Calculated properties

1. Sr3LiSbO6 in #167: r2SCAN meta-GGA Pugh's ratio B/G 1.85, v_l 5.71 km s⁻¹, transverse sound velocity 3.20 km s⁻¹, average sound speed v_avg 3.56 km s⁻¹, Debye temp. 439 K, minimum lattice thermal conductivity 1.2 W/(m·K)